First-principles data

PET-MAD-S 1.6+D3(BJ) (machine-learned potential) predicts that hafnium(IV) nitride (Pnma) has a lowest ω_opt(Γ) (< 0 if imaginary) of 47.69 cm^-1.
DFT-HSE06 predicts that LiGaSeS (I2_12_12_1) ((001) plane strained biaxially by +1.5%, remaining dimensions unchanged) has a lowest ω_opt(Γ) (< 0 if imaginary) of 92.33 cm^-1.
DFT-PBEsol predicts that Cd5SSeTe3 (R3m) has a lowest ω_opt(Γ) (< 0 if imaginary) of 20.67 cm^-1.
DFT-r2SCAN gives K4ZnSb2 (R-3m) (under biaxial strain of +1% in the (10-10) plane) a lowest ω_opt(Γ) (< 0 if imaginary) of 26.92 cm^-1.
DFT-r2SCAN gives Li2SnO3 (Cmmm) (+2.4% uniaxial strain along [100], other dimensions held) a lowest ω_opt(Γ) (< 0 if imaginary) of 235.4 cm^-1.
DFT-HSE06 predicts that Mg2Zn3Al (R-3m) (under biaxial strain of -0.8% in the (0001) plane) has a lowest ω_opt(Γ) (< 0 if imaginary) of 73.68 cm^-1.
DFT-r2SCAN predicts that AgAlC4P2N2 (Cmm2) has a lowest ω_opt(Γ) (< 0 if imaginary) of -25.81 cm^-1, an ε∞ (isotropic average) of 2.638 and a long-wavelength index of refraction (isotropic average) of 1.624.
PET-OMAD-S (machine-learned potential) gives TaV2W2Mo (Amm2) a lowest ω_opt(Γ) (< 0 if imaginary) of 117.7 cm^-1.
DFT-PBEsol predicts that Al2CS (P-4m2) has a lowest ω_opt(Γ) (< 0 if imaginary) of 219.8 cm^-1, an ε∞ (isotropic average) of 7.016 and a long-wavelength index of refraction (isotropic average) of 2.649.
DFT-PBEsol predicts that Y2Sc2Se3S (Pm) (under biaxial strain of -1% in the (001) plane) has a lowest ω_opt(Γ) (< 0 if imaginary) of 96.61 cm^-1.
DFT-PBEsol gives Sr2Ag2AsPO8 (Amm2) (+2% uniaxial strain parallel to [010]) a lowest ω_opt(Γ) (< 0 if imaginary) of 36.47 cm^-1, an ε∞ (isotropic average) of 3.648 and a long-wavelength index of refraction (isotropic average) of 1.910.
DFT-r2SCAN gives Zn2CdHgS3Se (Amm2) (+2.25% biaxial strain in the (100) plane) a lowest ω_opt(Γ) (< 0 if imaginary) of 28.81 cm^-1.